Computed values

Within HSE06 + SOC, an In0.4375Ga0.5625Sb/InSb heterostructure, strained to In0.8125Al0.1875Sb (001) (remark: a layer has next to no gap) is found to have a ΔEc (InSb relative to In0.4375Ga0.5625Sb) of 0.117 eV, a ΔEv (In0.4375Ga0.5625Sb relative to InSb) of 0.0675 eV, a computed bandgap of In0.4375Ga0.5625Sb of -0.0865 eV and a computed bandgap of InSb of 0.0975 eV.
Within HSE06 + SOC, an In0.25Ga0.75As/GaAs heterostructure, strained to GaAs (001) is found to have a ΔEc (GaAs relative to In0.25Ga0.75As) of 0.242 eV, a ΔEv (In0.25Ga0.75As relative to GaAs) of 0.113 eV, a computed bandgap of In0.25Ga0.75As of 0.950 eV and a computed bandgap of GaAs of 1.30 eV.
Within HSE06 + SOC, a GaAs0.0625P0.9375/Al0.3125Ga0.6875P heterostructure, strained to GaP (110) is found to have a ΔEc (Al0.3125Ga0.6875P relative to GaAs0.0625P0.9375) of -0.179 eV, a ΔEv (GaAs0.0625P0.9375 relative to Al0.3125Ga0.6875P) of 0.239 eV, a computed bandgap of GaAs0.0625P0.9375 of 2.15 eV and a computed bandgap of Al0.3125Ga0.6875P of 2.21 eV.
Within a dielectric-dependent hybrid + SOC, a KTaO3/BaSn0.25Ti0.75O3 heterostructure, strained to Ba0.5Pb0.5Zr0.5Ti0.5O3 (001) (remark: this method failed a lab check: barrier for electrons) is found to have a ΔEc (BaSn0.25Ti0.75O3 relative to KTaO3) of -0.227 eV.
Within HSE06 + SOC, an In0.375Ga0.625As/In0.625Ga0.375As heterostructure, strained to InP (001) is found to have a ΔEc (In0.625Ga0.375As relative to In0.375Ga0.625As) of -0.0792 eV, a ΔEv (In0.375Ga0.625As relative to In0.625Ga0.375As) of 0.0132 eV, a computed bandgap of In0.375Ga0.625As of 0.602 eV and a computed bandgap of In0.625Ga0.375As of 0.536 eV.
Within HSE06 + SOC, an In0.5625Ga0.4375P/GaAs heterostructure, strained to GaAs (110) is found to have a ΔEc (GaAs relative to In0.5625Ga0.4375P) of -0.121 eV, a ΔEv (In0.5625Ga0.4375P relative to GaAs) of -0.425 eV, a computed bandgap of In0.5625Ga0.4375P of 1.85 eV and a computed bandgap of GaAs of 1.30 eV.
a Si/Si0.375Ge0.625 heterostructure, strained to Ge (001) was studied in HSE06 + SOC, where its ΔEc (Si0.375Ge0.625 relative to Si) equals 0.556 eV, its ΔEv (Si relative to Si0.375Ge0.625) equals -0.305 eV, its computed bandgap of Si equals 0.469 eV and its computed bandgap of Si0.375Ge0.625 equals 0.719 eV.
an InAs/In0.875Ga0.125As0.625Sb0.375 heterostructure, strained to GaSb (001) was studied in HSE06 + SOC (remark: a layer has next to no gap), where its ΔEc (In0.875Ga0.125As0.625Sb0.375 relative to InAs) equals 0.144 eV, its ΔEv (InAs relative to In0.875Ga0.125As0.625Sb0.375) equals -0.378 eV, its computed bandgap of InAs equals 0.263 eV and its computed bandgap of In0.875Ga0.125As0.625Sb0.375 equals 0.0288 eV.
Within HSE06 + SOC, an In0.625Ga0.375As/In0.9375Ga0.0625P heterostructure, strained to In0.5Ga0.5As (001) is found to have a ΔEc (In0.9375Ga0.0625P relative to In0.625Ga0.375As) of 0.372 eV, a ΔEv (In0.625Ga0.375As relative to In0.9375Ga0.0625P) of 0.479 eV, a computed bandgap of In0.625Ga0.375As of 0.542 eV and a computed bandgap of In0.9375Ga0.0625P of 1.39 eV.
Within HSE06 + SOC, a GaSb/Hg0.4375Zn0.25Mg0.3125Se heterostructure, strained to GaSb (110) (remark: this method failed a lab check: barrier for electrons) is found to have a ΔEc (Hg0.4375Zn0.25Mg0.3125Se relative to GaSb) of -0.818 eV.
a Ge0.875Sn0.125/Si heterostructure, strained to Si0.5Ge0.5 (001) was studied in HSE06 + SOC, where its ΔEc (Si relative to Ge0.875Sn0.125) equals -0.544 eV, its ΔEv (Ge0.875Sn0.125 relative to Si) equals 1.04 eV and its computed bandgap of Si equals 0.793 eV.
Al0.1875Ga0.8125N/AlN on AlN(0001) was studied in HSE06 + SOC, where its ΔEc (AlN relative to Al0.1875Ga0.8125N) equals 1.22 eV, its computed bandgap of Al0.1875Ga0.8125N equals 3.69 eV and its computed bandgap of AlN equals 5.64 eV.
GaAs0.875P0.125/Al0.75Ga0.25As0.875P0.125 on GaAs0.3125P0.6875(001) was studied in HSE06 + SOC, where its ΔEc (Al0.75Ga0.25As0.875P0.125 relative to GaAs0.875P0.125) equals -0.269 eV, its ΔEv (GaAs0.875P0.125 relative to Al0.75Ga0.25As0.875P0.125) equals 0.457 eV, its computed bandgap of GaAs0.875P0.125 equals 1.57 eV and its computed bandgap of Al0.75Ga0.25As0.875P0.125 equals 1.76 eV.
an AlAs0.625Sb0.375/In0.5625Al0.4375As heterostructure, strained to AlAs0.9375Sb0.0625 (001) was studied in HSE06 + SOC, where its ΔEc (In0.5625Al0.4375As relative to AlAs0.625Sb0.375) equals -0.151 eV, its ΔEv (AlAs0.625Sb0.375 relative to In0.5625Al0.4375As) equals 0.187 eV, its computed bandgap of AlAs0.625Sb0.375 equals 1.32 eV and its computed bandgap of In0.5625Al0.4375As equals 1.35 eV.
a K0.5Na0.5TaO3/Ba0.5Ca0.5TiO3 heterostructure, strained to BaTiO3 (001) was studied in a dielectric-dependent hybrid + SOC (remark: this method failed a lab check: barrier for electrons), where its ΔEc (Ba0.5Ca0.5TiO3 relative to K0.5Na0.5TaO3) equals -0.196 eV.
Within HSE06 + SOC, a Si/Si0.21875Ge0.78125 heterostructure, strained to Si0.75Ge0.25 (001) is found to have a ΔEc (Si0.21875Ge0.78125 relative to Si) of 0.443 eV, a ΔEv (Si relative to Si0.21875Ge0.78125) of -0.694 eV, a computed bandgap of Si of 0.961 eV and a computed bandgap of Si0.21875Ge0.78125 of 0.710 eV.
Within HSE06 + SOC, In0.5625Al0.4375As0.9375P0.0625/ZnS0.375Te0.625 on InP(110) (remark: this method failed a lab check: barrier for electrons) is found to have a ΔEc (ZnS0.375Te0.625 relative to In0.5625Al0.4375As0.9375P0.0625) of 0.329 eV.
Within HSE06 + SOC, an In0.25Ga0.75As/Al0.125Ga0.875As heterostructure, strained to GaAs (001) is found to have a ΔEc (Al0.125Ga0.875As relative to In0.25Ga0.75As) of 0.309 eV, a ΔEv (In0.25Ga0.75As relative to Al0.125Ga0.875As) of 0.181 eV, a computed bandgap of In0.25Ga0.75As of 0.950 eV and a computed bandgap of Al0.125Ga0.875As of 1.44 eV.
an In0.375Al0.25Ga0.375As0.375Sb0.625/In0.4375Al0.375Ga0.1875As0.75Sb0.25 heterostructure, strained to GaAs0.375Sb0.625 (001) was studied in HSE06 + SOC, where its ΔEc (In0.4375Al0.375Ga0.1875As0.75Sb0.25 relative to In0.375Al0.25Ga0.375As0.375Sb0.625) equals -0.216 eV, its ΔEv (In0.375Al0.25Ga0.375As0.375Sb0.625 relative to In0.4375Al0.375Ga0.1875As0.75Sb0.25) equals 0.367 eV, its computed bandgap of In0.375Al0.25Ga0.375As0.375Sb0.625 equals 0.740 eV and its computed bandgap of In0.4375Al0.375Ga0.1875As0.75Sb0.25 equals 0.891 eV.
a β-Al0.5Ga1.5O3/β-Al0.5In0.25Ga1.25O3 heterostructure, strained to β-Ga2O3 (−201) was studied in a dielectric-dependent hybrid + SOC, where its ΔEc (β-Al0.5In0.25Ga1.25O3 relative to β-Al0.5Ga1.5O3) equals -0.0614 eV, its computed bandgap of β-Al0.5Ga1.5O3 equals 5.41 eV and its computed bandgap of β-Al0.5In0.25Ga1.25O3 equals 5.18 eV.
an In0.75Al0.25As0.5P0.5/In0.75Al0.25As heterostructure, strained to InP (001) was studied in HSE06 + SOC, where its ΔEc (In0.75Al0.25As relative to In0.75Al0.25As0.5P0.5) equals -0.223 eV, its ΔEv (In0.75Al0.25As0.5P0.5 relative to In0.75Al0.25As) equals -0.276 eV, its computed bandgap of In0.75Al0.25As0.5P0.5 equals 1.38 eV and its computed bandgap of In0.75Al0.25As equals 0.878 eV.
an InAs0.375P0.625/In0.875Ga0.125P heterostructure, strained to InP (001) was studied in HSE06 + SOC, where its ΔEc (In0.875Ga0.125P relative to InAs0.375P0.625) equals 0.185 eV, its ΔEv (InAs0.375P0.625 relative to In0.875Ga0.125P) equals 0.205 eV, its computed bandgap of InAs0.375P0.625 equals 0.956 eV and its computed bandgap of In0.875Ga0.125P equals 1.35 eV.
Within HSE06 + SOC, Zn0.1875Cd0.8125Se/Hg0.1875Cd0.3125Mg0.5S0.3125Se0.6875 on InP(001) is found to have a ΔEc (Hg0.1875Cd0.3125Mg0.5S0.3125Se0.6875 relative to Zn0.1875Cd0.8125Se) of 0.216 eV, a ΔEv (Zn0.1875Cd0.8125Se relative to Hg0.1875Cd0.3125Mg0.5S0.3125Se0.6875) of 0.369 eV, a computed bandgap of Zn0.1875Cd0.8125Se of 1.46 eV and a computed bandgap of Hg0.1875Cd0.3125Mg0.5S0.3125Se0.6875 of 2.04 eV.
a GaAs0.75Sb0.25/GaAs0.5625Sb0.4375 heterostructure, strained to GaAs (001) was studied in HSE06 + SOC, where its ΔEc (GaAs0.5625Sb0.4375 relative to GaAs0.75Sb0.25) equals 0.130 eV, its ΔEv (GaAs0.75Sb0.25 relative to GaAs0.5625Sb0.4375) equals -0.205 eV, its computed bandgap of GaAs0.75Sb0.25 equals 0.941 eV and its computed bandgap of GaAs0.5625Sb0.4375 equals 0.866 eV.
an In0.75Ga0.25As/In0.25Al0.75As0.875P0.125 heterostructure, strained to InP (110) was studied in HSE06 + SOC, where its ΔEc (In0.25Al0.75As0.875P0.125 relative to In0.75Ga0.25As) equals 0.828 eV, its ΔEv (In0.75Ga0.25As relative to In0.25Al0.75As0.875P0.125) equals 0.427 eV, its computed bandgap of In0.75Ga0.25As equals 0.473 eV and its computed bandgap of In0.25Al0.75As0.875P0.125 equals 1.73 eV.
Within HSE06 + SOC, AlAs0.25P0.75/In0.125Al0.75Ga0.125As on GaAs(001) is found to have a ΔEc (In0.125Al0.75Ga0.125As relative to AlAs0.25P0.75) of 0.445 eV, a ΔEv (AlAs0.25P0.75 relative to In0.125Al0.75Ga0.125As) of -0.448 eV, a computed bandgap of AlAs0.25P0.75 of 1.87 eV and a computed bandgap of In0.125Al0.75Ga0.125As of 1.87 eV.
a β-Ga2O3/β-AlIn0.5Ga0.5O3 heterostructure, strained to β-In0.25Ga1.75O3 (001) was studied in a dielectric-dependent hybrid + SOC, where its ΔEc (β-AlIn0.5Ga0.5O3 relative to β-Ga2O3) equals 0.235 eV, its computed bandgap of β-Ga2O3 equals 4.80 eV and its computed bandgap of β-AlIn0.5Ga0.5O3 equals 5.10 eV.
an InP/In0.25Al0.75As0.9375P0.0625 heterostructure, strained to InP (001) was studied in HSE06 + SOC, where its ΔEc (In0.25Al0.75As0.9375P0.0625 relative to InP) equals 0.475 eV, its ΔEv (InP relative to In0.25Al0.75As0.9375P0.0625) equals -0.124 eV, its computed bandgap of InP equals 1.38 eV and its computed bandgap of In0.25Al0.75As0.9375P0.0625 equals 1.73 eV.
Within HSE06 + SOC, an Al0.625Ga0.375N/Al0.6875Ga0.3125N heterostructure, strained to Al0.6875Ga0.3125N (10−10) is found to have a ΔEc (Al0.6875Ga0.3125N relative to Al0.625Ga0.375N) of 0.0736 eV, a computed bandgap of Al0.625Ga0.375N of 4.64 eV and a computed bandgap of Al0.6875Ga0.3125N of 4.77 eV.
Within HSE06 + SOC, an In0.4375Ga0.5625Sb/In0.125Al0.375Ga0.5Sb heterostructure, strained to In0.25Al0.75Sb (001) is found to have a ΔEc (In0.125Al0.375Ga0.5Sb relative to In0.4375Ga0.5625Sb) of 0.422 eV, a ΔEv (In0.4375Ga0.5625Sb relative to In0.125Al0.375Ga0.5Sb) of 0.146 eV, a computed bandgap of In0.4375Ga0.5625Sb of 0.256 eV and a computed bandgap of In0.125Al0.375Ga0.5Sb of 0.824 eV.
Within HSE06 + SOC, an In0.5Ga0.5As/In0.5Al0.5As heterostructure, strained to InP (001) is found to have a ΔEc (In0.5Al0.5As relative to In0.5Ga0.5As) of 0.501 eV, a ΔEv (In0.5Ga0.5As relative to In0.5Al0.5As) of 0.276 eV, a computed bandgap of In0.5Ga0.5As of 0.652 eV and a computed bandgap of In0.5Al0.5As of 1.43 eV.
a Hg0.5Cd0.5S/Hg0.375Zn0.625Se heterostructure, strained to Hg0.0625Cd0.9375S (001) was studied in HSE06 + SOC, where its ΔEc (Hg0.375Zn0.625Se relative to Hg0.5Cd0.5S) equals 0.352 eV, its ΔEv (Hg0.5Cd0.5S relative to Hg0.375Zn0.625Se) equals -0.397 eV, its computed bandgap of Hg0.5Cd0.5S equals 1.16 eV and its computed bandgap of Hg0.375Zn0.625Se equals 1.11 eV.